Simulation summary

1. monoclinic ZrO2 (space group P21/c), C on O's site, threefold O site, charge -2: DFT-r2SCAN minimum carbon–oxygen separation r_min 2.68 angstrom, k_stretch(C–O) for the nearest O 4.5 eV/Å², separation of carbon from its 2nd nearest neighbouring oxygen atom 2.72 angstrom, C–O stretching force constant for the 2nd nearest O atom 4.3 eV/Å²